{"formula": "In2Na2SiS6", "sg": "Cc, #9", "xc": "DFT (r2SCAN)", "V_zz(Si) [×10²¹ V/m²]": 0.73, "EFG asymmetry (Si)": 0.53}
{"formula": "PbLiRb2Cl5", "sg": "Cmc21, #36", "xc": "r2SCAN+rVV10", "V_zz(Li) [×10²¹ V/m²]": 0.112, "EFG asymmetry (Li)": 0.17, "unsigned quadrupole coupling constant (QCC) of Li [MHz]": 0.108, "highest Li NQR frequency [MHz]": 0.054, "V_zz(Pb) [×10²¹ V/m²]": -13.8, "EFG asymmetry (Pb)": 0.54}
{"formula": "Ag4MgCa2Ba", "sg": "R-3m, #166", "xc": "DFT (r2SCAN)", "V_zz(Ba) [×10²¹ V/m²]": -4.12, "EFG asymmetry (Ba)": 0.00, "unsigned quadrupole coupling constant (QCC) of Ba [MHz]": 23.5, "highest Ba NQR frequency [MHz]": 11.8, "V_zz(Ca) [×10²¹ V/m²]": 2.97, "EFG asymmetry (Ca)": 0.00}
{"formula": "Bi2CaSrCs2", "sg": "P-4m2, #115", "xc": "r2SCAN+rVV10", "V_zz(Bi) [×10²¹ V/m²]": -15.1, "EFG asymmetry (Bi)": 0.16, "unsigned quadrupole coupling constant (QCC) of Bi [MHz]": 154, "highest Bi NQR frequency [MHz]": 25.6}